Computed values

With HSE06, we obtain for As3 Ga1 Mg1 Si1 in P2221 a calculated smallest valence-to-conduction band separation at the same k-point of 1.81 eV. Calculations on Ga4 Ge4 Ni3 in P-43m with r2SCAN yield a magnetization M of 0.00 Bohr magnetons per atom. Calculations on Al2 Li1 Mg4 Na3 O24 P6 in Cc (element: Mg) with a learned potential, harmonic, on a structure that the potential relaxed and DFT didn't yield a MLIP-predicted lowest ω_opt(Γ) (< 0 if imaginary) of 52 cm^-1, a maximum phonon frequency at Γ from a machine-learned interatomic potential (no NAC) of 1200 cm^-1, a lowest phonon frequency at cell-doubling wavevectors from a machine-learning potential (negative if imaginary) of 41 cm^-1, a largest imaginary phonon frequency from a machine-learning potential (given as negative, 0 if none) of 0 cm^-1, a maximum phonon frequency (machine-learning potential) of 1222 cm^-1 and an average phonon frequency from a machine-learning interatomic potential of 502 cm^-1. With r2SCAN+rVV10, we obtain for Cu1 La2 S1 Sb1 Se4 in Pnma a min. optical phonon freq. of 20 cm^-1 and a highest Γ-point phonon frequency including LO–TO splitting of 320 cm^-1. Calculations on BiTaNb2S6 in P6322 with HSE06 yield a formation enthalpy of -1.11 eV per atom. With r2SCAN, we obtain for Lu2GeO5 in C2/c a volume per atom of 13.5 Å3/atom. With r2SCAN+rVV10, we obtain for N3 Ta2 in P-4m2 a G of 202 GPa and an elastic modulus of 511 GPa. With Boltzmann transport with scattering in proportion to the density of states (r2SCAN's bands fitted to HSE06's, with spin-orbit coupling), we obtain for Bi4 Pb7 Se2 Te11 in P-1 (temperature: 600, bands: hse06) a S (undoped, T = 600 K, τ⁻¹ ∝ DOS) of -339 μV/K.